Computed values

SrZn₂F₆ in P3̄1m, (101̄1)-oriented surface, outermost layer F, subsurface F and Zn, from the bulk band edges
functional: r²SCAN
ionization potential: 8.14 eV

Y2ScN3 in P-3m1, N vacancy, site 2d at 1/3 2/3 0.85, in the growth that favours it most
functional: r2SCAN with HSE06 band edges
remark: further charges may be stable; Its formation energy is below zero at every Fermi level, so either the crystal takes up this defect in bulk, or a competing phase that would limit it isn't listed
formation energy (EF = Eg/2): -1.75 eV